Computed values

Au4Zn3In (space group P4/mmm) was studied in mBEEF, where its density of states within about 0.4 eV of the Fermi level equals 0.233 states/eV per atom.

rock-salt zirconium mononitride was studied in HSE06, where its density of states within about 0.4 eV of the Fermi level equals 0.279 states/eV per atom.

A substitutional tungsten impurity at the platinum site (W_Pt) (site 3 of 3) in tetragonal Pt3Al (space group P4/mbm) (1-in-24 replacement) was studied in HSE12s (remark: doubtful: the cells may differ in a second way, such as a distortion that only some of them made, so their differences needn't come from the stated change), where its density of states within about 0.4 eV of the Fermi level equals 0.375 states/eV per atom.

W substituting for Mn in B2 NiMn (space group Pm-3m) (3.7% W) was studied in PBEsol, where its density of states within about 0.4 eV of the Fermi level equals 0.887 states/eV per atom, its spin polarisation near the Fermi level equals -35.31 %, its net spin moment of the cell equals 109.2 μB and its largest spin moment on one atom equals 3.407 μB.

Within HSE06, a substitutional antimony impurity at the bismuth site (Sb_Bi) in Zr2BiAs (space group P6_3/mmc) (1-in-8 replacement) is found to have a density of states within about 0.4 eV of the Fermi level of 0.251 states/eV per atom.

A substitutional silver impurity at the nickel site (Ag_Ni) in Hf2NiAsP (space group P6_3/mmc) (1-in-6 replacement) was studied in HSE06, where its density of states within about 0.4 eV of the Fermi level equals 0.226 states/eV per atom.

A substitutional zirconium impurity at the strontium site (Zr_Sr) in cubic perovskite strontium ferrate(IV) (space group Pm-3m) (12.5% Zr doping) was studied in PBEsol, where its density of states within about 0.4 eV of the Fermi level equals 0.321 states/eV per atom, its net spin moment of the cell equals 26.29 μB and its largest spin moment on one atom equals 2.665 μB.

Within HSE06, a substitutional barium impurity at the strontium site (Ba_Sr) (9-fold site) in Sr5MgZn2 (space group Fmmm) (1-in-20 replacement) is found to have a density of states within about 0.4 eV of the Fermi level of 0.949 states/eV per atom.